First-principles data

With DFT (r2SCAN), we obtain for ThRhP [P63/mmc] a P 3p PDOS per atom integrated over occupied states of 3.6 and an occupied P 3p band centre relative to E<sub>F</sub> of -3.97 eV.